Q: What does r2SCAN give for the hexagonal La3AlVS7 (11-20) surface (space group P63) (La-terminated, with LaS2 beneath, from the bulk band edges)?
A: The electron affinity is 1.61 eV.

Task: estimate the r2SCAN result for the monoclinic potassium holmium double tungstate (22-1) surface (space group C2/c) (O-terminated, with KWO beneath, from the bulk band edges) (remark: 4f levels left out).
Answer: electron affinity 3.10 eV

Q: What does r2SCAN give for the monoclinic Y5Ir2O12 (001) surface (space group C2/m) (YO2-terminated, with 2 O beneath, from the bulk band edges)?
A: The electron affinity is 4.26 eV.

Q: What does HSE06 give for the rhombohedral ZnRhF6 (10-11) surface (space group R-3) (terminated by half a layer of Zn, with F beneath, from the bulk band edges)?
A: The electron affinity is 7.83 eV.

Task: estimate the r2SCAN result for the orthorhombic Y3AsO6 (110) surface (space group Cmc21) (Y-terminated, with O beneath, from the bulk band edges).
Answer: electron affinity 1.78 eV

Task: estimate the r2SCAN result for the orthorhombic Ba2ReO5 (101) surface (space group Pnma) (terminated by 2 O, with Ba beneath, from the bulk band edges).
Answer: electron affinity 2.15 eV

Q: What does HSE06 give for the (3-2-12) surface of Sr6YRh(BO3)6 (space group R-3) (ending in O over O, O and O, from the bulk band edges)?
A: The electron affinity is 2.01 eV.

Task: estimate the HSE06 result for the orthorhombic AgAlTeSe (011) surface (space group I212121) (Ag-terminated, with Te beneath, from the bulk band edges).
Answer: electron affinity 3.79 eV

Task: estimate the HSE06 result for the orthorhombic strontium thioaluminate (010) surface (space group Fddd) (S-terminated, with 2 Sr beneath, from the bulk band edges).
Answer: electron affinity 1.13 eV

Q: What does r2SCAN+U give for the monoclinic CrSb(PO4)2 (010) surface (space group P21/m) (terminated by 2 O, with CrSbP2O4 beneath, from the bulk band edges)?
A: The electron affinity is 4.71 eV.

Q: What does r2SCAN give for the (01-1) surface of Cu2InAlSe3S (space group P1) (ending in Se over Al, from the bulk band edges)?
A: The electron affinity is 4.41 eV.

In experiments on SiO2 (amorphous), the electron affinity is 0.9 eV (300 K, approximate).
Q: What does r2SCAN give for the cubic silica (110) surface (space group I-43m) (terminated by half a layer of O, with 2 Si beneath, from the bulk band edges)?
A: The electron affinity is 4.23 eV.

Task: estimate the HSE06 result for the hexagonal Nd3CuSnS7 (10-10) surface (space group P63) (terminated by half a layer of Cu, with S beneath, from the bulk band edges) (remark: 4f levels left out).
Answer: electron affinity 3.45 eV

Q: What does r2SCAN give for the tetragonal ScSnTaO6 (110) surface (space group P42nm) (terminated by 3 O, with Sc2Sn2Ta2O6 beneath, from the bulk band edges)?
A: The electron affinity is 4.69 eV.

Task: estimate the HSE06 result for the (110) surface of cubic SrHfO3 (space group Pm-3m) (ending in half a plane of O over SrHfO, from the bulk band edges).
Answer: electron affinity 1.61 eV

Q: What does HSE06 give for the monoclinic Cu2CdSiTeS3 (111) surface (space group Cm) (S-terminated, with Si beneath, from the bulk band edges)?
A: The electron affinity is 3.89 eV.